Calculations on a substitutional fluorine impurity (F_O) in amorphous InGaZnO4 prepared by melt quenching at 3 K/ps (charge -1, as a fluoride ion, with two electrons trapped near it, with F bonded to Zn at 2.08 Å, Zn at 2.12 Å, In at 2.21 Å) with DFT-r2SCAN (remark: a learned potential made the glass; a lower form of another sort isn't counted) yield a highest harmonic frequency from a partial Hessian of the defect atoms only of 317 cm⁻¹ and a Bader partial charge on that fluorine of -0.80 e.